DFT results

| Formula | Space group | System | Theory | Formation energy [eV] |
|---|---|---|---|---|
| Bi2O12S3 | C2/c | neutral oxygen-site vacancy, O-rich conditions | r2SCAN | 2.55 |
| GeHo3Si4 | P-62c | neutral silicon-site vacancy, Si-rich conditions | r2SCAN | 0.85 |
| Cr2LaMo2O12Sr3 | Pm | neutral oxygen-site vacancy, O-rich conditions | r2SCAN | 5.31 |
| InS4Sb | I-4 | neutral sulfur-site vacancy, S-rich conditions | r2SCAN+rVV10 | 0.87 |
| Ca2CoIrO6 | P2_1/c | neutral oxygen-site vacancy, O-rich conditions | r2SCAN | 3.13 |
| Ir6La2O19Th2 | C2 | neutral oxygen-site vacancy, O-rich conditions | r2SCAN | 2.51 |
| Cr2SiO4 | Fddd | neutral O vacancy, O-rich | r2SCAN | 5.64 |
| MgSe4Zn3 | I-42m | neutral selenium-site vacancy, Se-rich conditions | r2SCAN+rVV10 | 3.92 |
| Ni9Pt2Sb | P-3m1 | neutral platinum-site vacancy, Pt-rich conditions | r2SCAN | 2.38 |
| hexagonal Ge2Sb2Te5 | - | neutral germanium-site vacancy, Ge-rich conditions | r2SCAN+rVV10 | 0.50 |
| O19Sr8V6 | Pmmm | neutral vanadium-site vacancy, V-rich conditions | r2SCAN | 2.71 |
| La9Ni5O19 | Fmm2 | neutral O vacancy, O-rich | r2SCAN | 2.77 |
| 2H-Se2W | - | neutral tungsten-site vacancy, W-rich conditions | r2SCAN+rVV10 | 5.43 |
| CuIn3P2Te2 | Cmm2 | neutral copper-site vacancy, Cu-rich conditions | r2SCAN | 0.94 |
| CaGa2Pt4 | I4/mmm | neutral gallium-site vacancy, Ga-rich conditions | r2SCAN | 2.15 |
| AgCu7 | P4/mmm | neutral copper-site vacancy, Cu-rich conditions | r2SCAN | 0.89 |